Calculated properties

formula; symmetry; case; method; remark; surface energy [J/m²]
MgCd2Hg2Te5; Imm2; (010) surface, 6.9 Å film; HSE06 hybrid DFT; -; 0.2
(100)-oriented tetragonal MnCd4S4Se surface; I-4, #82; 13.8 Å slab; MACE-MPA-0 (machine-learned potential); -; 0.6
NaAlSe2; I-42d; (110) surface, 9.4 Å film; rev-vdW-DF2; doubtful: it includes the strain energy of another functional's geometry; 0.5
(11-20)-oriented trigonal AlInNSb surface; P3m1, #156; 7.8 Å slab; TM; doubtful: it includes the strain energy of another functional's geometry; 0.3
(11-20)-oriented trigonal Al4Cu2Ni3Pt surface; P3m1, #156; 8.0 Å slab; r2SCAN meta-GGA; -; 1.6
(110)-oriented tetragonal Ir8Ta surface; I4/mmm, #139; 11.6 Å slab; MS-PBEl; doubtful: it includes the strain energy of another functional's geometry; 3.1
(100)-oriented monoclinic RhRu5Ta6 surface; C2/m, #12; 12.5 Å slab; PET-OMAD-S (machine-learned potential); -; 3.0
(110)-oriented orthorhombic GaIrGe2 surface; Cmcm, #63; 7.1 Å slab; BLYP; doubtful: it includes the strain energy of another functional's geometry; 0.7